DFT results

Crystal; Space group; Case; Functional; Remark; Specific surface energy [J/m^2]
Cu3BeTe4; I-42m; (110) surface; r²SCAN+rVV10; -; 0.53
PdHfF₆ (palladium hafnium fluoride); R3̄; (0001) surface plane; r2SCAN; -; 0.52
ZnPtS2; P42/mmc; (001) surface; r2SCAN; -; 0.71
NiPd2Zn; Fm-3m; (331) surface; r2SCAN; -; 1.71
Zr₄Fe₄Ge₇ (zirconium iron germanide); I4/mmm; (100) surface plane; r2SCAN; -; 1.62
Cs4 H2 I3 P1(110) slab; Fmm2; -; r2SCAN; -; 0.14
Al1 O4 P1(112) slab; P4₂/m; -; r2SCAN; perhaps lowered by a distortion; 0.62
TaW₄C₅ (tantalum tungsten carbide); Amm2; (011) surface plane; r2SCAN; -; 3.70
VMn3C; Pm-3m; (100) surface; r2SCAN; -; 1.75
O2 Te1(011) slab; Pnma; -; r²SCAN+D4; perhaps lowered by a distortion; 0.35
N2 O1 Ti2(111) slab; P1; -; r2SCAN; -; 1.20
KFeO₂ (potassium iron oxide); Pna2₁; (210) surface plane; r²SCAN+U; may be polar; 0.94